When a $\mathrm{Ta_{Ga}}$ center in gallium nitride (charge state +2, free-carrier scattering neglected, defect concentration 1 × 10²⁰ cm⁻³, T = 300 K, RTA) is calculated with PBEsol (partly with r2SCAN force constants) + T-matrix and Boltzmann transport (remark: the same calculation in r2SCAN missed its lab check on dopants that give free carriers; the defect's scattering is probably a little low; from a small supercell, whose images affect the defect strongly), the phonon frequency (below which 50% of the heat is carried) is 1.9 THz and the phonon mean free path (below which 50% of the heat is carried) is 690 nm.